Calculated properties

transition-state theory on HSE06-D3(BJ)//r²SCAN+rVV10 predicts that MoOCl4 adsorbed on a full inhibitor layer of trimethoxy(propyl)silane (bound by Si(nPr)(OMe)3 + H* → SiC5H13O2* + CH4O; 2.8 per nm²), less one molecule per cell, on a-SiO2 slab with 4.1 surface OH per nm² (supercell area 1.45 nm², p_gas = 10 Pa) (remark: not checked against measurements; one patch of a glass that a learned potential made; the slab has a lower form; with estimated vibrations) has a log10 of the equilibrium fractional coverage by the intact molecule, ignoring reactions (400 °C) of -5.4.
transition-state theory on rev-vdW-DF2//r²SCAN+rVV10 gives dichlorobis(cyclopentadienyl)hafnium adsorbed on a full inhibitor layer of (dimethylamino)trimethylsilane (bound by SiMe3(NMe2) + H* → SiC3H9* + C2H7N; 2.5 per nm²), less one molecule per cell, on amorphous HfO2 with 6.7 OH per nm² (1.19 nm² cell, gas at 10 Pa) (remark: not checked against measurements; one patch of a glass that a learned potential made; with estimated vibrations) a log10 of the equilibrium fractional coverage by the intact molecule, ignoring reactions (250 °C) of -5.6.
transition-state theory on r²SCAN+rVV10 predicts that (diisopropylamino)silane adsorbed on a full inhibitor layer of aniline (bound by aniline → C6H6N* + ½ H2; 2.6 per nm²) on bare Mo(110) (1.54 nm² cell, gas at 10 Pa) (remark: not checked against measurements; with estimated vibrations) has a log10 of the equilibrium fractional coverage by the intact molecule, ignoring reactions (250 °C) of -8.7.
transition-state theory on optB88-vdW//r²SCAN+rVV10 gives 1-hexene adsorbed on clean tungsten (110) surface (supercell area 1.13 nm², p_gas = 10 Pa) (remark: not checked against measurements) a log10 of the equilibrium fractional coverage by the intact molecule, ignoring reactions (250 °C) of 0.0.
transition-state theory on r²SCAN+rVV10 predicts that RuO4 adsorbed on a full inhibitor layer of HCOOH (bound by HCOOH → CHO2* + ½ H2; 6.7 per nm²), less one molecule per cell, on clean copper (111) surface (supercell area 1.48 nm², p_gas = 10 Pa) (remark: not checked against measurements; with estimated vibrations) has a log10 of the equilibrium fractional coverage by the intact molecule, ignoring reactions (250 °C) of 0.0.
transition-state theory on r²SCAN+rVV10 gives SnCl4 adsorbed on a-Al2O3 slab with 7.2 surface OH per nm² (supercell area 1.11 nm², p_gas = 10 Pa) (remark: not checked against measurements; one patch of a glass that a learned potential made; the slab has a lower form) a log10 of the equilibrium fractional coverage by the intact molecule, ignoring reactions (250 °C) of -0.1.
transition-state theory on rev-vdW-DF2//r²SCAN+rVV10 gives (1-ethyl-1,4-cyclohexadiene)(ethylbenzene)ruthenium adsorbed on a full inhibitor layer of pyridine (bound by pyridine → pyridine*; 2.5 per nm²), less one molecule per cell, on clean ruthenium (0001) surface (supercell area 1.57 nm², p_gas = 10 Pa) (remark: not checked against measurements; with estimated vibrations) a log10 of the equilibrium fractional coverage by the intact molecule, ignoring reactions (250 °C) of -1.7.
transition-state theory on r²SCAN+rVV10 gives pyrrole adsorbed on NH2/NH-terminated amorphous Si3N4 (4.3 NH2/nm², 4.3 NH/nm²) (supercell area 1.16 nm², p_gas = 10 Pa) (remark: not checked against measurements; one patch of a glass that a learned potential made; the slab has a lower form) a log10 of the equilibrium fractional coverage by the intact molecule, ignoring reactions (250 °C) of -5.1.
transition-state theory on r²SCAN+rVV10 gives dicarbonyl(methylcyclopentadienyl)(nitrosyl)molybdenum adsorbed on TiN(100) (clean surface) (supercell area 1.16 nm², p_gas = 10 Pa) (remark: not checked against measurements) a log10 of the equilibrium fractional coverage by the intact molecule, ignoring reactions (250 °C) of 0.0.